Simulation summary

Crystal & Space group & Theory & Calculated band gap [eV] \\
\hline
sodium protactinium oxide NaPa$_{3}$O$_{8}$ & #166 & r2SCAN+rVV10 & 3.34 \\